Q: What does r²SCAN give for GaVO4 [C2/m]?
A: The vibrational free energy (50 K) is 75 meV/atom, the vibrational free energy (100 K) is 74 meV/atom, the vibrational free energy (200 K) is 67 meV/atom, the vibrational free energy (298 K) is 52 meV/atom, the vibrational free energy (600 K) is -27 meV/atom and the vibrational free energy (1000 K) is -185 meV/atom.